{"compound": "LiCuS", "space_group": "P4₂/mmc, #131", "method": "DFT-r2SCAN", "E_f [eV per atom]": -0.83}
{"compound": "BaSrZr₂O₆", "space_group": "Fm-3m, #225", "method": "AM05", "remark": "doubtful", "hole conductivity effective mass (directional harmonic mean) [m_0]": 1.276}
{"compound": "Cs₆OBrCl₃", "space_group": "R-3c, #167", "method": "DFT-PBEsol", "electron effective mass [m_0]": 0.38}
{"compound": "K4HfCS6", "space_group": "Imm2", "system": "(010) surface, 17.0 Å film", "method": "rSCAN", "ionization energy [eV]": 4.83}